Calculated properties

At the r2SCAN meta-GGA level, HfCu2Zn5 (space group Immm) shows an elastic constant C44 of 84.4 GPa, an elastic constant C55 of 66.7 GPa and an elastic constant C66 of 78.6 GPa.
According to r2SCAN meta-GGA, Ti3Zn3O (space group Fd-3m) has an elastic constant C11 of 279 GPa, an elastic constant C12 of 83.0 GPa and an elastic constant C44 of 94.0 GPa.
According to r2SCAN meta-GGA, scrutinyite (PbO2) has an elastic constant C44 of 34.2 GPa, an elastic constant C55 of 53.8 GPa and an elastic constant C66 of 69.1 GPa.
At the r2SCAN meta-GGA level, Ca3Ag2InAl6 (space group R-3m) shows an elastic constant C11 of 116 GPa, an elastic constant C12 of 36.1 GPa, an elastic constant C13 of 40.2 GPa, an elastic constant C33 of 130 GPa, an elastic constant C44 of 41.4 GPa and an elastic constant C14 of -4.6 GPa.
According to r2SCAN meta-GGA, Gd2W3O12 (space group Pbcn) has an elastic constant C44 of 23.9 GPa, an elastic constant C55 of 9.5 GPa and an elastic constant C66 of 12.0 GPa.
At the r2SCAN meta-GGA level, MgAu2(SO4)4 (space group Fdd2) shows an elastic constant C11 of 142 GPa, an elastic constant C12 of 22.0 GPa, an elastic constant C13 of 40.3 GPa, an elastic constant C22 of 47.3 GPa, an elastic constant C23 of 25.2 GPa and an elastic constant C33 of 80.9 GPa.
At the r2SCAN meta-GGA level, Sc2Al3Ge2 (space group C2/m) shows an elastic constant C44 of 79.5 GPa, an elastic constant C55 of 62.9 GPa, an elastic constant C66 of 63.9 GPa, an elastic constant C15 of 0.9 GPa, an elastic constant C25 of 6.9 GPa and an elastic constant C35 of 6.5 GPa.
According to r2SCAN+U, MnSnTeO6 (space group P-31c) has an elastic constant C11 of 281 GPa, an elastic constant C12 of 138 GPa, an elastic constant C13 of 68.0 GPa, an elastic constant C33 of 139 GPa, an elastic constant C44 of 44.4 GPa and an elastic constant C15 of -3.7 GPa.
According to r2SCAN meta-GGA, La6Mg23Ru (space group Fm-3m) has an elastic constant C11 of 60.9 GPa, an elastic constant C12 of 28.8 GPa and an elastic constant C44 of 29.8 GPa.
At the r2SCAN meta-GGA level, CuIrF6 (space group C2/c) shows an elastic constant C11 of 65.4 GPa, an elastic constant C12 of 29.3 GPa, an elastic constant C13 of 34.9 GPa, an elastic constant C22 of 69.7 GPa, an elastic constant C23 of 43.1 GPa and an elastic constant C33 of 94.3 GPa.
At the r2SCAN meta-GGA level, Ti2TaFe3 (space group P4/mmm) shows an elastic constant C11 of 300 GPa, an elastic constant C12 of 104 GPa, an elastic constant C13 of 87.4 GPa, an elastic constant C33 of 316 GPa, an elastic constant C44 of 75.3 GPa and an elastic constant C66 of 75.7 GPa.
According to r2SCAN+U, CaMnP2O7 (space group P-1) has an elastic constant C44 of 43.0 GPa, an elastic constant C55 of 41.0 GPa, an elastic constant C66 of 52.7 GPa, an elastic constant C14 of 2.6 GPa, an elastic constant C15 of -7.0 GPa and an elastic constant C16 of -10.8 GPa.
At the r2SCAN meta-GGA level, La2ZrO5 (space group Pnma) shows an elastic constant C11 of 193 GPa, an elastic constant C12 of 106 GPa, an elastic constant C13 of 93.2 GPa, an elastic constant C22 of 261 GPa, an elastic constant C23 of 121 GPa and an elastic constant C33 of 218 GPa.
According to r2SCAN meta-GGA, PdTi4S8 (space group C2/m) has an elastic constant C46 of -5.7 GPa.
According to r2SCAN meta-GGA, CaRhAu (space group Imma) has an elastic constant C11 of 189 GPa, an elastic constant C12 of 76.9 GPa, an elastic constant C13 of 94.7 GPa, an elastic constant C22 of 150 GPa, an elastic constant C23 of 102 GPa and an elastic constant C33 of 160 GPa.
According to r2SCAN meta-GGA, Ni2Ir (space group Immm) has an elastic constant C44 of 148 GPa, an elastic constant C55 of 74.5 GPa and an elastic constant C66 of 163 GPa.
According to r2SCAN meta-GGA, La6Ge2VS14 (space group P3) has an elastic constant C11 of 109 GPa, an elastic constant C12 of 38.0 GPa, an elastic constant C13 of 46.5 GPa, an elastic constant C33 of 93.8 GPa, an elastic constant C44 of 37.4 GPa and an elastic constant C14 of -1.2 GPa.
According to r2SCAN+U, LiFeGe2O6 (space group C2/c) has an elastic constant C46 of 25.8 GPa.
According to r2SCAN meta-GGA, Zr2RhIrAs2 (space group Pm) has an elastic constant C11 of 258 GPa, an elastic constant C12 of 121 GPa, an elastic constant C13 of 114 GPa, an elastic constant C22 of 258 GPa, an elastic constant C23 of 114 GPa and an elastic constant C33 of 265 GPa.
According to r2SCAN+rVV10, La6S5 (space group C2/m) has an elastic constant C11 of 121 GPa, an elastic constant C12 of 42.8 GPa, an elastic constant C13 of 57.0 GPa, an elastic constant C22 of 120 GPa, an elastic constant C23 of 55.1 GPa and an elastic constant C33 of 106 GPa.
According to r2SCAN+rVV10, Na2ReCl6 (space group R-3) has an elastic constant C15 of -2.5 GPa.
According to r2SCAN meta-GGA, Ti3VMo (space group P2_1/m) has an elastic constant C44 of 49.5 GPa, an elastic constant C55 of 56.5 GPa, an elastic constant C66 of 48.3 GPa, an elastic constant C15 of 3.4 GPa, an elastic constant C25 of 3.7 GPa and an elastic constant C35 of 0.1 GPa.
According to r2SCAN meta-GGA, D022 MoNi3 (space group I4/mmm) has an elastic constant C11 of 343 GPa, an elastic constant C12 of 227 GPa, an elastic constant C13 of 202 GPa, an elastic constant C33 of 353 GPa, an elastic constant C44 of 146 GPa and an elastic constant C66 of 116 GPa.
According to r2SCAN+U, Mg2Ni3O8 (space group C2/m) has an elastic constant C11 of 271 GPa, an elastic constant C12 of 88.1 GPa, an elastic constant C13 of 124 GPa, an elastic constant C22 of 323 GPa, an elastic constant C23 of 103 GPa and an elastic constant C33 of 260 GPa.